an 8-layer stack of BN in Ab Bc Ca Ab Bc Ca Ab Bc stacking, sites lettered from the bottom, anions in capitals | r²SCAN+rVV10 (remark: not checked against measurements) | difference in mean electrostatic potential at the atomic sites (layer 8 minus layer 7, counted from the bottom): 93.8 mV | Δn_e transferred upwards from layer 7 to layer 8: -2.94 ×10¹² cm⁻²